With HSE06, we obtain for N on O's site next to Zn on Al's site in alpha-Al2O3 (R-3c) (charge 0, spin 1, about C1 symmetry, nucleus: O with 4 Al at 1.86 to 1.99 Å, 2.61 Å from the atom with the most spin) a ¹⁷O HFC principal value Aii (lowest in magnitude) of -1.38 MHz, an intermediate-magnitude principal value of the ¹⁷O hyperfine tensor of -1.45 MHz, a ¹⁷O HFC principal value Aii (greatest in magnitude) of -14.6 MHz and a core-polarisation term of the isotropic ¹⁷O HFCC of 3.33 MHz.
With HSE06, we obtain for Sn on La's site in hexagonal La2O3 (P-3m1) (charge 0, spin 1/2, about C3v symmetry, nucleus: O with 1 Sn at 2.09 Å and 3 La at 2.46 to 2.56 Å, 2.09 Å from the atom with the most spin, mean of 3 alike) (remark: this charge is never the stable one) a ¹⁷O HFC principal value Aii (lowest in magnitude) of -48.9 MHz, an intermediate-magnitude principal value of the ¹⁷O hyperfine tensor of -49.4 MHz, a ¹⁷O HFC principal value Aii (greatest in magnitude) of -105 MHz and a core-polarisation term of the isotropic ¹⁷O HFCC of 15.1 MHz.
Calculations on hafnium-site indium in ferroelectric orthorhombic hafnium dioxide (charge +1, spin 1, about C1 symmetry, nucleus: O with 2 Hf at 2.12 to 2.18 Å, 1 In at 2.33 Å and 1 O at 2.42 Å, with the most spin) with HSE06 (remark: a lower, rearranged state exists; the electron may be partly the host's own) yield a ¹⁷O HFC principal value Aii (lowest in magnitude) of 30.8 MHz, an intermediate-magnitude principal value of the ¹⁷O hyperfine tensor of 32.5 MHz, a ¹⁷O HFC principal value Aii (greatest in magnitude) of -134 MHz and a core-polarisation term of the isotropic ¹⁷O HFCC of 47.6 MHz.
With HSE06, we obtain for a defect pair of a sodium interstitial defect and oxygen-site sulfur in alpha-quartz silicon dioxide (charge 0, spin 1/2, about C1 symmetry, nucleus: O with 2 Si at 1.59 to 1.73 Å and 1 Na at 2.48 Å, 1.73 Å from the atom with the most spin) a ¹⁷O HFC principal value Aii (lowest in magnitude) of -95.3 MHz, an intermediate-magnitude principal value of the ¹⁷O hyperfine tensor of -97.1 MHz, a ¹⁷O HFC principal value Aii (greatest in magnitude) of -150 MHz and a core-polarisation term of the isotropic ¹⁷O HFCC of 12.6 MHz.
Calculations on titanium-site nickel in tetragonal strontium titanium oxide (#140) (charge -2, spin 1, about C4h symmetry, nucleus: O with 1 Ti at 1.82 Å, 1 Ni at 2.04 Å and 4 Sr at 2.70 to 2.76 Å, 2.04 Å from the atom with the most spin, mean of 6 alike) with HSE06 (remark: some of the distortion may be the host's own) yield a ¹⁷O HFC principal value Aii (lowest in magnitude) of -21.0 MHz, an intermediate-magnitude principal value of the ¹⁷O hyperfine tensor of -21.0 MHz, a ¹⁷O HFC principal value Aii (greatest in magnitude) of -32.0 MHz and a core-polarisation term of the isotropic ¹⁷O HFCC of 2.25 MHz.
Calculations on a defect pair of hafnium-site titanium and hafnium-site aluminum in ordered Hf0.5Zr0.5O2 (#7) (polar orthorhombic phase, Hf and Zr in alternate (001) planes, charge -2, spin 1/2, about C1 symmetry, nucleus: O with 1 Ti at 1.98 Å and 2 Zr at 2.04 to 2.16 Å, 1.98 Å from the atom with the most spin) with HSE06 yield a ¹⁷O HFC principal value Aii (lowest in magnitude) of 2.41 MHz, an intermediate-magnitude principal value of the ¹⁷O hyperfine tensor of 4.43 MHz, a ¹⁷O HFC principal value Aii (greatest in magnitude) of 4.46 MHz and a core-polarisation term of the isotropic ¹⁷O HFCC of -1.43 MHz.
With HSE06, we obtain for oxygen-site chlorine in cubic yttrium(III) oxide (charge 0, spin 1/2, about C1 symmetry, nucleus: O with 4 Y at 2.23 to 2.29 Å, 3.87 Å from the atom with the most spin) a ¹⁷O HFC principal value Aii (lowest in magnitude) of -10.8 MHz, an intermediate-magnitude principal value of the ¹⁷O hyperfine tensor of -11.0 MHz, a ¹⁷O HFC principal value Aii (greatest in magnitude) of -18.6 MHz and a core-polarisation term of the isotropic ¹⁷O HFCC of 1.65 MHz.
Calculations on a defect pair of germanium-site silicon and germanium-site hafnium in hexagonal germanium oxide (charge +1, spin 1/2, about C1 symmetry, nucleus: O with 1 Si at 1.60 Å and 1 Ge at 1.76 Å, 2.53 Å from the atom with the most spin) with HSE06 (remark: HSE06, which gave the structure, may spread the hole too far) yield a ¹⁷O HFC principal value Aii (lowest in magnitude) of 17.3 MHz, an intermediate-magnitude principal value of the ¹⁷O hyperfine tensor of 17.5 MHz, a ¹⁷O HFC principal value Aii (greatest in magnitude) of -53.3 MHz and a core-polarisation term of the isotropic ¹⁷O HFCC of 19.9 MHz.
Calculations on a defect pair of zirconium-site yttrium and zirconium-site niobium in monoclinic zirconium oxide (charge -1, spin 1/2, about C1 symmetry, nucleus: O with 1 Nb at 2.02 Å and 2 Zr at 2.09 to 2.14 Å, 2.02 Å from the atom with the most spin) with HSE06 yield a ¹⁷O HFC principal value Aii (lowest in magnitude) of -3.48 MHz, an intermediate-magnitude principal value of the ¹⁷O hyperfine tensor of 6.05 MHz, a ¹⁷O HFC principal value Aii (greatest in magnitude) of 8.42 MHz and a core-polarisation term of the isotropic ¹⁷O HFCC of 0.71 MHz.
With HSE06, we obtain for gallium-site potassium in beta-gallia (charge +1, spin 3/2, on the Ga site with 4 O at a mean 1.84 Å, about C1 symmetry, nucleus: O with 3 Ga at 1.86 to 2.05 Å, 5.41 Å from the atom with the most spin) (remark: a lower, rearranged state exists) a ¹⁷O HFC principal value Aii (lowest in magnitude) of -6.08 MHz, an intermediate-magnitude principal value of the ¹⁷O hyperfine tensor of -6.10 MHz, a ¹⁷O HFC principal value Aii (greatest in magnitude) of -41.1 MHz and a core-polarisation term of the isotropic ¹⁷O HFCC of 9.92 MHz.
With HSE06, we obtain for a defect pair of silicon on the hafnium site and silicon-site aluminum in hafnon (hafnium orthosilicate) (charge -2, spin 1/2, about C1 symmetry, nucleus: O with 1 Si at 1.60 Å and 1 Hf at 2.14 Å, 2.42 Å from the atom with the most spin) a ¹⁷O HFC principal value Aii (lowest in magnitude) of -83.4 MHz, an intermediate-magnitude principal value of the ¹⁷O hyperfine tensor of -83.5 MHz, a ¹⁷O HFC principal value Aii (greatest in magnitude) of -106 MHz and a core-polarisation term of the isotropic ¹⁷O HFCC of 4.60 MHz.
Calculations on a defect pair of zinc-site sodium and zinc-site lithium in wurtzite zinc(II) oxide (charge -1, spin 1/2, about C1 symmetry, nucleus: O with 4 Zn at 1.95 to 1.99 Å, 3.0 Å from the atom with the most spin) with HSE06 yield a ¹⁷O HFC principal value Aii (lowest in magnitude) of 2.42 MHz, an intermediate-magnitude principal value of the ¹⁷O hyperfine tensor of 2.56 MHz, a ¹⁷O HFC principal value Aii (greatest in magnitude) of -11.0 MHz and a core-polarisation term of the isotropic ¹⁷O HFCC of 3.64 MHz.
Calculations on tin-site technetium in rutile stannic oxide (#136) (charge +1, spin 1, about C2h symmetry, nucleus: O with 1 Tc at 1.99 Å and 2 Sn at 2.09 to 2.10 Å, 1.99 Å from the atom with the most spin, mean of 2 alike) with HSE06 yield a ¹⁷O HFC principal value Aii (lowest in magnitude) of 0.00 MHz, an intermediate-magnitude principal value of the ¹⁷O hyperfine tensor of 5.41 MHz, a ¹⁷O HFC principal value Aii (greatest in magnitude) of -10.7 MHz and a core-polarisation term of the isotropic ¹⁷O HFCC of 4.13 MHz.
Calculations on a defect pair of a vacant oxygen site and magnesium-site scandium in rock-salt magnesia (charge 0, spin 1/2, about C2v symmetry, nucleus: O with 6 Mg at 2.09 to 2.13 Å, 3.61 Å from the atom with the most spin, mean of 4 alike) with HSE06 yield a ¹⁷O HFC principal value Aii (lowest in magnitude) of -9.15 MHz, an intermediate-magnitude principal value of the ¹⁷O hyperfine tensor of -9.26 MHz, a ¹⁷O HFC principal value Aii (greatest in magnitude) of -12.9 MHz and a core-polarisation term of the isotropic ¹⁷O HFCC of 0.66 MHz.
Calculations on N on O's site next to Y on Ti's site in anatase TiO2 (I41/amd) (charge +1, spin 1/2, about Cs symmetry, nucleus: O with 3 Ti at 1.91 to 1.99 Å, 2.7 Å from the atom with the most spin, mean of 2 alike) with HSE06 yield a ¹⁷O HFC principal value Aii (lowest in magnitude) of -1.77 MHz, an intermediate-magnitude principal value of the ¹⁷O hyperfine tensor of -2.29 MHz, a ¹⁷O HFC principal value Aii (greatest in magnitude) of -10.4 MHz and a core-polarisation term of the isotropic ¹⁷O HFCC of 2.09 MHz.
With HSE06, we obtain for Au on In's site in bixbyite In2O3 (Ia-3) (charge +1, spin 1/2, on the In site with 6 O at a mean 2.18 Å, about Ci symmetry, nucleus: O with 1 Au at 2.03 Å and 3 In at 2.22 to 2.27 Å, 2.03 Å from the atom with the most spin, mean of 4 alike) (remark: this charge is never the stable one) a ¹⁷O HFC principal value Aii (lowest in magnitude) of -2.81 MHz, an intermediate-magnitude principal value of the ¹⁷O hyperfine tensor of -2.98 MHz, a ¹⁷O HFC principal value Aii (greatest in magnitude) of -17.3 MHz and a core-polarisation term of the isotropic ¹⁷O HFCC of 3.50 MHz.